Simulation summary

stibnite Sb₂S₃, Arᵢ center / HSE (remark: this charge state isn't settled) / dNN(Ar–S) at q = 0: 2.93 Å / dNN(Ar–S) at q = -2: 2.95 Å